## W5MoAl2 [P-4m2], neutral Mo vacancy, 32-atom cell, from the pure elements
r2SCAN results
formation energy: 3.83 eV

## Ti3VPdSi3 [Pm], neutral vanadium-on-Pd antisite defect, 32-atom cell, μ_i = μ_i(pure element)
PBEsol results
formation energy: 0.45 eV

## BaPdAgSb2 [P4/nmm], neutral missing Ba atom, 30-atom cell, μ_i = μ_i(pure element)
HSE06 results
remark: doubtful: it includes the strain energy of another functional's geometry
formation energy: 4.34 eV

## TaW2B4 [Immm], neutral H in an interstitial position, 35-atom cell, μ_i = μ_i(pure element)
r2SCAN+SOC results
formation energy: 1.84 eV

## Rb2GeClBr3 [Immm], neutral missing Cl atom, 35-atom cell, μ_i = μ_i(pure element)
HSE06 results
remark: doubtful: it includes the strain energy of another functional's geometry
formation energy: 2.94 eV

## CdZn7Se2Te6 [Pmm2], neutral Cu interstitial, 32-atom cell, from the pure elements
r2SCAN+SOC results
remark: doubtful: it includes the strain energy of another functional's geometry
formation energy: 2.41 eV

## Hf2Zr2Al3 [Cmmm], neutral C interstitial, 28-atom cell, from the pure elements
vdW-DF3-opt1 results
remark: doubtful: it includes the strain energy of another functional's geometry
formation energy: 1.01 eV

## Hf2TaAlC3 [R3m], neutral Hf vacancy (site 2 of 2), 28-atom cell, from the pure elements
WC results
remark: doubtful: it includes the strain energy of another functional's geometry
formation energy: 7.86 eV

## LiYB4H16 [P-42m], neutral missing H atom (site 1 of 3), 44-atom cell, μ_i = μ_i(pure element)
HSE06+D3(BJ) results
remark: doubtful: it includes the strain energy of another functional's geometry
formation energy: 2.01 eV

## Al4CN2O [I-42m], neutral O vacancy, 40-atom cell, from the pure elements
MACE-MPA-0 (machine-learned potential) results
formation energy: 7.15 eV

## MgZn2SeTe2 [P3m1], neutral H in an interstitial position, 24-atom cell, μ_i = μ_i(pure element)
PBEsol results
formation energy: 1.38 eV

## Pb2CdSe3 [P-3m1], neutral Pb-on-Cd antisite defect, 24-atom cell, μ_i = μ_i(pure element)
PBEsol results
formation energy: 0.01 eV

## Hf4PtSe6Te4 [P3m1], neutral Se vacancy (site 2 of 6), 45-atom cell, from the pure elements
r2SCAN+D3(BJ) results
formation energy: 4.07 eV

## ordered Ga0.125Al0.875P [P3m1], neutral Al-on-Ga antisite defect, 64-atom cell, μ_i = μ_i(pure element)
r2SCAN+D3(BJ) results
formation energy: -0.43 eV

## ordered GeS0.5Te0.5 [R3m], neutral Ge self-interstitial, 28-atom cell, μ_i = μ_i(pure element)
vdW-DF2 results
remark: doubtful: it includes the strain energy of another functional's geometry
formation energy: 4.49 eV

## AgNi5Te8 [I-4m2], neutral missing Ni atom (6-fold site), 28-atom cell, μ_i = μ_i(pure element)
MACE-MPA-0 (machine-learned potential) results
formation energy: 1.32 eV